Computed values

According to r2SCAN+rVV10 with HSE06 band edges, Li on the Sr site in BiSr4I5 (No. 12) (Wyckoff position 4i (0.5, 0, 0.76), at the chemical potential limit that most favours the defect) (remark: further charges may be stable) has a formation energy with Fermi level at valence band top (charge 0) of 0.97 eV and a formation energy with Fermi level at valence band top (charge -1) of 1.53 eV. At the r2SCAN with HSE06 band edges level, As on the P site in CoSb2-type RhP2 (4e position (0.34, 0.62, 0.13), grown under conditions most conducive to this defect) shows a formation energy with Fermi level at valence band top (charge 0) of 0.07 eV. According to r2SCAN with HSE06 band edges, C on the N site in ordered In0.5Al0.5N (No. 122) (Δμ from equilibrium with the host's decomposition products) has a formation energy with Fermi level at valence band top (charge +3) of 2.25 eV, a formation energy with Fermi level at valence band top (charge +2) of 3.00 eV, a formation energy with Fermi level at valence band top (charge 0) of 3.89 eV and a formation energy with Fermi level at valence band top (charge -1) of 5.36 eV. At the r2SCAN+rVV10 with HSE06 band edges level, a Sn-on-Zn antisite in chalcopyrite SnZnSb2 (optimal growth conditions for forming the defect) (remark: further charges may be stable) shows a formation energy with Fermi level at valence band top (charge +2) of 0.39 eV and a formation energy with Fermi level at valence band top (charge +1) of 0.93 eV. At the r2SCAN with HSE06 band edges level, the Sb self-interstitial in Bi3SbO7 (No. 2) (optimal growth conditions for forming the defect) shows a formation energy with Fermi level at valence band top (charge +3) of -3.25 eV and a formation energy with Fermi level at valence band top (charge +1) of 1.61 eV. According to r2SCAN+rVV10 with HSE06 band edges, Ni on Cu's site in Cu2BeSiTe4 (I-42m) (in the growth that favours it most) has a formation energy with Fermi level at valence band top (charge +1) of 1.25 eV, a formation energy with Fermi level at valence band top (charge 0) of 1.35 eV and a formation energy with Fermi level at valence band top (charge -1) of 2.11 eV. According to r2SCAN with HSE06 band edges, Ca vacancy in CaSc2O4 (Cmcm) (in the growth that favours it most) has a formation energy with Fermi level at valence band top (charge +4) of 2.56 eV, a formation energy with Fermi level at valence band top (charge +1) of 2.79 eV, a formation energy with Fermi level at valence band top (charge 0) of 3.65 eV, a formation energy with Fermi level at valence band top (charge -1) of 4.54 eV and a formation energy with Fermi level at valence band top (charge -2) of 5.92 eV. At the r2SCAN with HSE06 band edges level, Li on the Sr site in ordered Ba0.25Sr0.75O (No. 65) (Wyckoff position 4f (0.25, 0.25, 0.5), growth conditions most favorable for the defect) shows a formation energy with Fermi level at valence band top (charge +1) of 1.43 eV, a formation energy with Fermi level at valence band top (charge 0) of 1.64 eV and a formation energy with Fermi level at valence band top (charge -1) of 2.36 eV.